Simulation summary

BaLaZn2Si2 (P-3m1), (11-20) surface, 4.2 Å film by DFT-PBEsol -> vacuum work function 2.82 eV
IrY₂Ge (No. 11), (100) surface, film thickness 10.7 Å by DFT (LDA) -> vacuum work function 3.77 eV
Ta₂Ti₄C₅ (No. 12), (110) surface, film thickness 4.4 Å by AM05 -> vacuum work function 2.50 eV
TaMoS3Se (Cm), sheet, 2 layers by HISS (remark: doubtful) -> vacuum work function 6.16 eV
Sc2Fe3Cu (P63/mmc), (10-10) surface, 12.5 Å film by DFT-PBEsol -> vacuum work function 3.44 eV
Mo₃Ti (No. 65), (100) surface, film thickness 9.4 Å by DFT-PBEsol -> vacuum work function 3.83 eV
TaSn2 (P6422), (0001) surface, 9.8 Å film by r2SCAN+SOC -> vacuum work function 4.28 eV
CuAg₂Mg (No. 225), (110) surface, film thickness 11.1 Å by rev-vdW-DF2 -> vacuum work function 4.50 eV
V2AuS4 (Imm2), (100) surface, 6.3 Å film by DFT-r2SCAN -> vacuum work function 4.95 eV
Al₂Sc₂La (No. 127), (100) surface, film thickness 8.5 Å by DFT-PBEsol -> vacuum work function 3.96 eV
Y2TeS (R3m), (11-20) surface, 5.9 Å film by DFT-HSE06 -> vacuum work function 3.04 eV
TeSeF (No. 2), 2D form, number of layers: 2 by rVV10 (remark: doubtful) -> vacuum work function 5.59 eV
Hf₂CSe MAX phase, (112̄0) surface, film thickness 8.5 Å by r2SCAN+SOC -> vacuum work function 3.72 eV
Al₆Ga₂Fe, film, in (101̄0) orientation,, ~12 Å thick, indexed on the ordered crystal's axes by SOGGA -> vacuum work function 4.30 eV
BiPdCa (No. 216), (110) surface, film thickness 11.8 Å by DFT-r2SCAN -> vacuum work function 3.63 eV
TiHfS₄, Nb replacing Hf (Nb_Hf) in a sheet, 1 in every 6 substituted by DFT-HSE06 -> vacuum work function 5.68 eV
RhPt5 (Cmmm), (100) surface, 9.7 Å film by DFT-HSE06 -> vacuum work function 5.68 eV
AlPd₂Sr (No. 166), (101̄0) surface, film thickness 10.0 Å by DFT-HSE06 -> vacuum work function 3.26 eV
Ni₃Fr₂Te₄ (No. 69), (110) surface, film thickness 8.6 Å by r2SCAN+rVV10 -> vacuum work function 3.32 eV
AgCa₂ (No. 189), (101̄0) surface, film thickness 21.2 Å by r2SCAN+SOC -> vacuum work function 2.70 eV
Ga₂Ru₃V₃ (No. 160), (112̄0) surface, film thickness 6.3 Å by DFT-HSE06 -> vacuum work function 4.56 eV
CrV₈ (No. 139), (101) surface, film thickness 5.6 Å by HISS -> vacuum work function 3.59 eV
ScLa₂ (No. 155), (101̄0) surface, film thickness 3.6 Å by DFT (LDA) -> vacuum work function 2.90 eV
NiSc₂Mg (No. 123), (110) surface, film thickness 4.5 Å by DFT (LDA) -> vacuum work function 3.43 eV